First-principles data

Task: estimate the r2SCAN result for the (10-11) facet of aluminum oxide (Al2O3) (space group R-3c, rhombohedral) (prototype: corundum, slab: 15.7 Å, surface cell: 1×1 (atoms relaxed), layer spacing at cut: 0.44 Å, termination: O (both faces), atom: O, depth below top atom: 1.45 Å).
Answer: outward displacement from the ideal bulk position 0.20 Å, magnitude of the lateral shift from the unrelaxed bulk position 0.23 Å, Bader charge -1.68 e and minimum O-Al distance 1.811 Å

Q: What does PBEsol give for the A-type step on the (111) surface of cobalt disilicide (CoSi2) (fluorite structure, unreconstructed, terrace ending in a whole Si-Co-Si layer, one layer high, from the vicinal (112) surface with terraces 8.7 Å wide, second lowest-energy edge termination in PBEsol at midway chemical potentials, whose least coordinated atom is Si with 5 neighbours, stoichiometric, for the Si atom with 5 neighbours within 2.76 Å)?
A: The displacement Δz from the ideal bulk site along the outward normal of the vicinal surface is -0.06 Å and the mean bond strain with respect to the bulk crystal is -2.1 %.